1. Zr2Ni3CuGa2(11-20) slab [No. 156], 4.1 Å thick layer: DFT-PBEsol computed electronic band gap 0.00 eV
2. YAlSi [I41md]: DFT (LDA) ΔHf -0.68 eV/atom
3. Ti4MoC5 [No. 166]: OFR2 density of states within about 0.4 eV of the Fermi energy 0.263 states/eV per atom
4. LaYNi4Sn2 [No. 187]: DFT-HSE06 density of states within about 0.2 eV of the Fermi energy 0.521 states/eV per atom
5. LuPt2Si2 [No. 129]: DFT-r2SCAN density of states within about 0.4 eV of the Fermi energy 0.426 states/eV per atom
6. BaTiBi3 [No. 194]: PET-OMAD-S (machine-learned potential) (remark: without LO-TO splitting) highest-frequency Γ mode without LO–TO splitting 217 1/cm
7. ordered Hf0.75Ti0.25S0.5Se1.5 [No. 5], 2D sheet, 1 layer thick: r2SCAN+D3(BJ) conduction band minimum below the vacuum level 5.31 eV
8. Zr2PtSi2(100) slab [No. 71], 7.6 Å thick layer: r2SCAN+SOC (remark: doubtful: it includes the strain energy of another functional's geometry) γ_surf 2.33 J m⁻²
9. MoNiB2, (001)-oriented slab, ≈13-Å-thick layer with the outermost Ni substituted by Ir, indices in the ordered crystal's lattice basis: DFT-PBEsol work function Φ 4.94 eV
10. Sc2ZrPd3 [No. 123], neutral interstitial B, 24 atoms per supercell, pure elements as reference: DFT-PBEsol energy of formation -0.41 eV
11. SrBiSe2F, 2D sheet: r2SCAN+rVV10 (remark: doubtful: the cell's symmetry or starting geometry may have kept it from a lower structure) computed largest energy gap near the Fermi level 0.995 eV, computed E_gap (HOMO-LUMO) 0.995 eV
12. MgCdZn4O6 [C2/m], (100) surface, 6.5 Å film: DFT-PBEsol conduction band minimum below the vacuum level 4.82 eV
13. YAlSi2 [No. 164], neutral vacant Y site, 32 atoms per supercell, pure elements as reference: WC (remark: doubtful: it includes the strain energy of another functional's geometry) energy of formation 3.46 eV
14. Sn3Te2S2 [No. 2]: DFT (LDA) density of states within about 0.4 eV of the Fermi energy 0.379 states/eV per atom
15. Cu4Al(10-11) slab [No. 164], 9.0 Å thick layer: DFT (LDA) work function Φ 4.73 eV
16. Cr4SbSe8 [No. 166], neutral interstitial H, 26-atom supercell: DFT-r2SCAN density of states within about 0.4 eV of the Fermi energy 0.292 states/eV per atom, spin polarization P close to the Fermi level 77.45 %, total magnetic moment per cell 23.07 μ_B, largest on-site spin moment 3.237 μ_B
17. ScAgSe2(100) slab [No. 19], 6.0 Å thick layer: DFT-r2SCAN conduction band minimum below the vacuum level 4.20 eV
18. MgScAu2, (110)-oriented slab, approx. thickness 9 Å, Zn instead of the outermost Au: DFT-HSE06 work function Φ 3.80 eV
19. HgTlCl, (100)-oriented slab, ~9 Å thick, indexed on the ordered crystal's axes: DFT-PBEsol valence band maximum below the vacuum level 5.14 eV
20. Rh2Pd [I4/mmm]: DFT-r2SCAN density of states within about 0.4 eV of the Fermi energy 1.579 states/eV per atom
21. Sc2CuGa2 [No. 127], neutral Sc antisite on the Ga site, 30 atoms per supercell, pure elements as reference: DFT-r2SCAN energy of formation 1.82 eV
22. Rb2NbCl6 [No. 225], neutral vacant Nb site, 36 atoms per supercell, pure elements as reference: DFT-r2SCAN energy of formation 6.37 eV
23. LuYO4, (010)-oriented slab, ≈7-Å-thick layer with the outermost Lu substituted by Sc, indices in the ordered crystal's lattice basis: TM valence band maximum below the vacuum level 4.34 eV
24. LaCu2F6(010) slab [No. 12], 8.1 Å thick layer: HISS valence band maximum below the vacuum level 6.11 eV
25. Pt2Cu5Ge [Pbam], Pd substituting for Pt, 1 in 8: DFT-r2SCAN density of states within about 0.4 eV of the Fermi energy 0.312 states/eV per atom
26. CsCl-type CaPd(110) slab, 14.7 Å thick layer: HISS density of states within about 0.2 eV of the Fermi energy 0.297 states/eV per atom
27. ordered Cs0.5K0.5LiCdO2 [No. 8]: vdW-DF-C09 ΔHf -1.57 eV/atom
28. W8Ru [I4/mmm], (100) surface, 9.4 Å film: DFT-r2SCAN γ_surf 4.21 J m⁻²
29. BaAgBi(11-20) slab [No. 187], 7.3 Å thick layer: vdW-DF2 work function Φ 3.71 eV
30. Ti6Bi2P, (10-10)-oriented slab, ≈12-Å-thick layer with the outermost Ti substituted by Zr, indices in the ordered crystal's lattice basis: DFT-PBEsol mean nearest-neighbour (NN) spacing 2.575 angstrom, thickness between the outermost atoms 10.84 angstrom, substituent–host nearest-neighbor distance in the film 2.613 angstrom
31. CoPt7 [No. 225]: PET-OMat-S (machine-learned potential) ΔHf -0.03 eV/atom
32. ScHfCu(110) slab [No. 107], 11.1 Å thick layer: r2SCAN+SOC (remark: doubtful: it includes the strain energy of another functional's geometry) γ_surf 1.46 J m⁻²